Calculated properties

[r²SCAN] trigonal VBO4 (P3_121, no. 152): E_form = -2.5 eV per atom
[r2SCAN+rVV10] (1 1 0)-oriented monoclinic SnPbP4N8 surface (Pc, no. 7): specific surface energy = 1.4 J/m^2
[r2SCAN+rVV10] Bi2O3(SeO4) (P21/c): E_form = -0.9 eV per atom
[r2SCAN+rVV10] monoclinic ZrCrSc2Ge4Se12 (C2, no. 5): modulus of rigidity = 20 GPa, Young's modulus E = 49 GPa
[HSE06] orthorhombic SmP3O9 (C222_1, no. 20) (remark: 4f levels left out): calculated band gap = 7.6 eV
[r²SCAN] low-temperature lawsonite CaAl2Si2O7(OH)2·H2O (Pna2_1, no. 33): calculated band gap = 6.0 eV
[r²SCAN] cubic bismuth rhodium oxide (Bi3Rh3O11) (Pn-3, no. 201), neutral Vac_O, O-rich conditions: defect formation enthalpy ΔH_f = 1.2 eV
[r²SCAN] (0001)-oriented hexagonal CsB4CN3 surface (P6_3/mmc, no. 194): VBM depth below vacuum = 1.1 eV
[r²SCAN] orthorhombic zinc tantalum nitride (Zn2TaN3) (Cmc2_1, no. 36): net magnetic moment μ = 0.0 μB/atom
[r²SCAN] tetragonal intermetallic MgCrPt4 (P4/mmm, no. 123) (remark: the magnetic order is undecided): net magnetic moment μ = 0.0 μB/atom
[r²SCAN] rhombohedral cesium bismuth fluoride (CsBiF6) (R-3, no. 148): E_form = -2.4 eV per atom
[r²SCAN] monoclinic thallium gallium titanium oxide (Tl9GaTi3O12) (Pm, no. 6), (1 0 -1) surface plane (remark: perhaps lowered by a distortion): specific surface energy = 0.2 J/m^2
[G0W0 with spin-orbit coupling] monoclinic Ca2SrGeI2 (C2/m, no. 12): calculated band gap = 1.5 eV
[HSE06] hexagonal lithium molybdenum nitride (LiMo2N3) (P6_322, no. 182): calculated band gap = 0.8 eV
[r²SCAN] tetragonal lanthanum nickel germanide (LaNiGe3) (I4mm, no. 107): volume per atom = 19 A^3/atom
[HSE06] hexagonal lithium cadmium aluminum fluoride (LiCdAlF6) (P6_322, no. 182): calculated lowest direct bandgap = 7.68 eV